First-principles data

crystal & system & theory & remark & ¹⁷O quadrupole coupling C_Q (eQV_zz/h) [MHz] \\
\hline
a-InGaZnO$_{4}$ (cooling rate 270 K/ps) & O atom (bonded to 1 In, 1 Ga and 2 Zn; 2.91 Å from the defect) at an O vacancy (charge 0; the missing O was bonded to 1 In, 1 Ga and 2 Zn; nearest metals Ga at 1.5 Å, Zn at 1.8 Å, In at 2.3 Å, Zn at 2.6 Å and Ga at 3.4 Å) & LAK on r2SCAN geometries & such values missed their lab check; a learned potential made the glass; the structure isn't a minimum in HSE06; includes a lasting rearrangement of the glass; the sign means little, as η is near 1 & 2.19 \\